At the BEEF-vdW level, UCoSb (F-43m) (remark: doubtful) shows a magnetization M of 0.67 μB/atom. At the HSE06 level, Ag$_3$Co$_4$ (I4/mmm) shows a magnetization M of 1.11 μB/atom. At the r²SCAN level, Co$_3$MoRu$_4$ (Cmm2) (under 1.5 GPa) shows a magnetization M of 0.48 μB/atom. At the GGA-PBEsol level, CsVS2O8 (C2/m) shows a magnetization M of 0.17 μB/atom. According to OFR2, Co$_3$Hf$_2$Mn (R$\bar{3}$m) (-0.5% biaxial strain parallel to (0001)) has a magnetization M of 0.56 μB/atom. According to GGA-PBEsol, AlMn$_2$S$_8$Ti$_3$ (R$\bar{3}$m) has a magnetization M of 0.58 μB/atom. According to BEEF-vdW, HfTiVSe6 (Cm) (-3% uniaxial strain along [010]) has a magnetization M of 0.14 μB/atom. According to HSE06, CrNi$_2$O$_8$Zn$_5$ (P4/mmm) has a magnetization M of 0.47 μB/atom. According to GGA-PBEsol, Co$_4$In$_2$LaY$_2$ (C2/m) has a magnetization M of 0.09 μB/atom. At the HSE06 level, ErHS (P$\bar{6}$m2) shows a magnetization M of 1.00 μB/atom. At the r²SCAN level, CoNi$_4$Pd (C2/m) shows a magnetization M of 0.89 μB/atom. According to LDA, CoH$_6$K$_2$Ni (P$\bar{3}$m1) has a magnetization M of 0.03 μB/atom. According to LDA, Au$_5$MnSb (P4/mmm) has a magnetization M of 0.62 μB/atom. At the rMS-RPBEl level, Co3Ni7 (Amm2) shows a magnetization M of 1.01 μB/atom. In experiments on unstrained AlCo2Ti (Fm-3m), the saturation moment per atom is 0.177 μB (at 4.2 or 5 K). According to LAK, AlCo$_2$Ti (P4/mmm) (lattice parameters set to TiRu$_2$Al values) (remark: doubtful) has a magnetization M of 0.35 μB/atom. At the BEEF-vdW level, Fe3Cu (P63/mmc) shows a magnetization M of 1.43 μB/atom.